[r²SCAN ΔSCF] amorphous In-Zn-O with In:Zn = 1:2, O atom (of a hydroxyl; neighbours Zn at 1.89 Å (which has 4 O), Zn at 1.94 Å (4 O), Zn at 2.05 Å (4 O); H at 1.060 Å; 1.06 Å from the defect) at interstitial H (charge +1; as a hydroxyl; nearest metals Zn at 2.4 Å, Zn at 2.4 Å, Zn at 2.5 Å, Zn at 2.6 Å and In at 2.6 Å) (remark: a learned potential made the glass; without the cell's charged background, about 0.2 eV higher per unit of positive charge): EB(O 1s) − ⟨EB(O 1s, defect-free film)⟩ = 1.81 eV